DFT results

ordered NiGe0.5Si0.5 (space group Pmm2)
functional: PBE
remark: doubtful: it includes the strain energy of another functional's geometry
formation energy: -0.3 eV/atom

MgZnCd4O6 (space group Cm)
functional: SevenNet-0 (machine-learned potential)
formation energy: -1.4 eV/atom

ZrPtSi (space group Pnma)
functional: SevenNet-l3i5 (machine-learned potential)
formation energy: -1.2 eV/atom

MgPbO2 (space group P4mm)
functional: r²SCAN+rVV10
formation energy: -1.9 eV/atom

Hf2Pt5NiSi8 (space group Pm)
functional: r²SCAN
formation energy: -0.5 eV/atom

W2MoGe3Si3 (space group Cm)
functional: PBE
formation energy: -0.2 eV/atom

GeSb2SeTe3 (space group R3m), 2D sheet, 1-layer
functional: PBE
remark: doubtful: it includes the strain energy of another functional's geometry
formation energy: -0.2 eV/atom

Pt3ZnS5O (space group Amm2)
functional: SevenNet-0 (machine-learned potential)
formation energy: -0.3 eV/atom

HfZrS4, sheet
functional: PBEsol
formation energy: -1.6 eV/atom

ZrSnS4 (space group Imma)
functional: optB88-vdW
remark: doubtful: it includes the strain energy of another functional's geometry
formation energy: -1.0 eV/atom

ordered La2Hf1.5Ti0.5O7 (space group R-3m)
functional: PBE
remark: doubtful: it includes the strain energy of another functional's geometry
formation energy: -3.5 eV/atom

Sr2HfZrO6 (space group I4/m)
functional: MACE-MPA-0 (machine-learned potential)
formation energy: -3.5 eV/atom

WSSe (space group Cm)
functional: r²SCAN+rVV10
remark: doubtful: it includes the strain energy of another functional's geometry
formation energy: -0.8 eV/atom

HfSSe (space group Cm), 2D sheet, 1-layer
functional: r²SCAN
remark: doubtful: it includes the strain energy of another functional's geometry
formation energy: -1.7 eV/atom

BiSbTe3 (space group R3m)
functional: r²SCAN+D4
remark: doubtful: it includes the strain energy of another functional's geometry
formation energy: -0.2 eV/atom

ordered In0.8Ga0.2P0.6Sb0.4 (space group R3m)
functional: TPSS
remark: doubtful: it includes the strain energy of another functional's geometry
formation energy: -0.1 eV/atom

SnSiO4 (space group I41/amd)
functional: LDA
remark: doubtful: it includes the strain energy of another functional's geometry
formation energy: -2.4 eV/atom

MnP-type NiSi (space group Pnma)
functional: RPBE
remark: doubtful: it includes the strain energy of another functional's geometry
formation energy: -0.4 eV/atom
expt.: formation enthalpy -85.9 kJ/mol

alpha-germanium selenide, 2D sheet, 1-layer
functional: LDA
remark: doubtful: it includes the strain energy of another functional's geometry
formation energy: -0.1 eV/atom

Ta3CN2 (space group Amm2)
functional: WC
remark: doubtful: it includes the strain energy of another functional's geometry
formation energy: -1.2 eV/atom

Li4NI (space group R-3m)
functional: LDA
remark: doubtful: it includes the strain energy of another functional's geometry
formation energy: -0.8 eV/atom

Sc2AlInO6 (space group R3)
functional: r²SCAN
remark: doubtful: it includes the strain energy of another functional's geometry
formation energy: -3.2 eV/atom

LuZrPt2Au2 (space group Cm)
functional: SevenNet-l3i5 (machine-learned potential)
formation energy: -1.0 eV/atom

Si4SnGe3 (space group Pm)
functional: PET-OMAD-S (machine-learned potential)
formation energy: 0.1 eV/atom

ferroelectric lithium niobate (space group R3c)
functional: PBE
formation energy: -2.6 eV/atom
expt.: formation enthalpy -1365.2 kJ/mol, or -2.8299 eV/atom (hexagonal, 298 K)

CuNi2I6 (space group C2/m)
functional: r²SCAN+rVV10
remark: not the ground state; doubtful: it includes the strain energy of another functional's geometry
formation energy: -0.5 eV/atom

GaAlAs2 (space group Cm)
functional: r²SCAN
remark: doubtful: it includes the strain energy of another functional's geometry
formation energy: -0.5 eV/atom

BiSbSe3 (space group R3m), 2D sheet, 1-layer
functional: PET-OMAD-S+D3(BJ) (machine-learned potential)
formation energy: -0.2 eV/atom

Ti3GeO8 (space group Immm)
functional: MACE-MPA-0 (machine-learned potential)
formation energy: -2.8 eV/atom

TaNbW2S7O (space group Cm)
functional: PBEsol
formation energy: -0.9 eV/atom

Ti2Te2P (space group R-3m)
functional: LDA
remark: doubtful: it includes the strain energy of another functional's geometry
formation energy: -1.0 eV/atom

ferroelectric orthorhombic hafnium oxide
functional: optB86b-vdW
remark: doubtful: it includes the strain energy of another functional's geometry
formation energy: -3.8 eV/atom
expt.: HfO2 (monoclinic, P21/c): formation enthalpy -1144.7 kJ/mol (298 K)